DFT results

Compound, Symmetry, System, Method, Remark, Result, measured
AgNa2KO2, I4mm, -, DFT-r2SCAN, -, lowest zone-centre optic mode frequency (negative when imaginary) 88.11 cm^-1, -
InSe, -, "two-dimensional crystal, uniaxial strain εxx = +4%, x ∥ shortest lattice vector", LDA (VWN), -, calculated minimum direct band gap 1.686 eV, -
AlY2BN4, Cm, -, MACE-MPA-0 (machine-learned potential), -, volume per atom 13.4 Å³ per atom, -
Cu3Ti4YO12, Im-3, +0.8% strain applied along the [111] axis, DFT-PBE, -, volume per atom 10.5 Å³ per atom, -
Ti3TaSi3Ge, Pmm2, +2.4% (001) biaxial strain, MACE-MPA-0 (machine-learned potential), -, strain energy 5.855 meV/atom; mean biaxial stress (tension positive) 2.449 GPa, -
infinite-layer FeSrO2, -, ferromagnetic order, PBE+U, -, magnetization M 1.00 Bohr magnetons per atom, -
MoWSe4, P-6m2, +2.4% (0001) biaxial strain, DFT (LDA), doubtful, effective mass of electrons 0.70 m_0, -
Al2Nb, I4/mmm, using the MoAl2 cell parameters, DFT-PBEsol, -, "mean nearest-neighbour (NN) spacing 2.678 Å; ⟨dNN⟩ (Nb site, 14-fold coordination) 2.884 Å", -
Ta3NbC4, Cmmm, -, LAK, doubtful: it includes the strain energy of another functional's geometry, formation energy from the elements -0.63 eV atom⁻¹, -
NbAl5, P6322, -1.6% uniaxial strain along [0001], DFT-PBE, -, lowest zone-centre optic mode frequency (negative when imaginary) 129.8 cm^-1, -
NiCo2V3Si3, P3m1, +0.8% strain applied along the [1-100] axis, DFT-PBE, -, volume per atom 13.6 Å³ per atom, -
Nb2Ti3N5, R-3m, -, MACE-MPA-0 (machine-learned potential), -, bulk elastic modulus 276 GPa, -
Ni2PdZrSi4, Pm, +1.5% (001) biaxial strain, DFT-PBEsol, -, electronic density of states near the Fermi level (within about 0.4 eV) 0.430 states/eV per atom; strain energy 2.335 meV/atom; mean biaxial stress (tension positive) 1.651 GPa, -
Pd2Lu, I4/mmm, using the LuAg2 cell parameters, DFT-PBE, -, calculated band gap Eg 0.00 eV, -
PtCo, P63/mmc, non-spin-polarized, DFT-PBEsol, -, length of lattice vector a 2.660 Å; unit-cell edge length c 8.301 Å; ρ 16.59 g/cm^3; mean nearest-neighbour (NN) spacing 2.582 Å, PtCo (P4/mmm): density 15.5 g/cm³ (permanent magnet grade)
MgCu2-type Al2Sr, Fd-3m, -, DFT-PBE, doubtful, formation energy from the elements -0.26 eV atom⁻¹, -
Zn5Ca, P6/mmm, -, WC, -, electronic density of states near the Fermi level (within about 0.2 eV) 0.318 states/eV per atom, -
Ge2BiGaTe5, P3m1, +1% strain applied along the [1-100] axis, r²SCAN+rVV10, -, volume per atom 29.3 Å³ per atom, -
Fe3Al3Se4O4, R3m, -, DFT-PBE, -, magnetization M 0.66 Bohr magnetons per atom, -
In2Na2S3, C2/m, +0.8% (010) biaxial strain, PBE0@PBE, -, calculated minimum direct band gap 2.770 eV, -
La2MnFeO6, P4/mmm, -, vdW-DF-cx, -, magnetization M 0.64 Bohr magnetons per atom, -
PbAl2, Fm-3m, -, DFT-PBE, without LO-TO splitting, top zone-centre optical mode 150 cm^-1, -
Hf3ZrNb2N6, P3m1, -, DFT-PBEsol, -, volume per atom 11.2 Å³ per atom, -
Sn2Zn3O5, Imm2, -, SevenNet-l3i5 (machine-learned potential), without LO-TO splitting, top zone-centre optical mode 510 cm^-1, -